{"compound": "CdMgTe2", "space_group": "P-4m2, tetragonal", "system": "Li_Mg", "method": "DD-RSH-CAM", "remark": "further charges may be stable", "transition level above valence band (+1/-1) [eV]": 0.47, "transition level below conduction band (+1/-1) [eV]": 2.44}
{"compound": "Al2Ge2O7", "space_group": "C2/c", "system": "Mg on Al's site", "method": "r²SCAN with HSE06 band edges", "unpaired electrons (charge +3)": 0.00, "unpaired electrons (charge +2)": 1, "unpaired electrons (charge +1)": 0.00, "unpaired electrons (charge 0)": 1, "unpaired electrons (charge -1)": 0.00}
{"compound": "GaS5ScSr2", "space_group": "Cmc21, orthorhombic", "system": "Ga_Sc", "method": "r²SCAN with HSE06 band edges", "zero phonon line (electron capture at charge +1) [eV]": 2.47, "relaxation energy (electron capture at charge +1) [eV]": 1.07, "mean phonon energy (electron capture at charge +1) [meV]": 25, "classical barrier to nonradiative capture (electron capture at charge +1) [eV]": 0.46, "emission peak if radiative (electron capture at charge +1) [eV]": 1.40, "emission width at 300 K (electron capture at charge +1) [eV]": 0.57}
{"compound": "LaAsO", "space_group": "P21/m", "system": "(011) surface, ending in As over O", "method": "r2SCAN meta-GGA", "outer atoms move out from slab middle (As) [Å]": -0.18}